We ran r2SCAN on HSE06 geometries on Ni on Si's site in diamond cubic Si (space group Fd-3m) (charge -2, spin 1, about C3v symmetry, nucleus: Si with 4 Si at 2.34 to 2.36 Å, 3.95 Å from the atom with the most spin, mean of 3 alike) (remark: the isotropic part lacks core polarization) and found that its isotropic ²⁹Si hyperfine coupling a is 4.69 MHz and its axial ²⁹Si hyperfine coupling b (A∥ = a + 2b) is 0.20 MHz.

We ran scalar-relativistic r2SCAN on an isolated pair of neutral I and W atoms (lowest electronic state found, positive if the W end is positive) and found that its dipole moment (0.9 Å apart) is -3.98 D, its dipole moment (1 Å apart) is -3.12 D, its dipole moment (1.1 Å apart) is -2.15 D, its dipole moment (1.2 Å apart) is -1.55 D, its dipole moment (1.3 Å apart) is -1.67 D and its dipole moment (1.4 Å apart) is -0.36 D.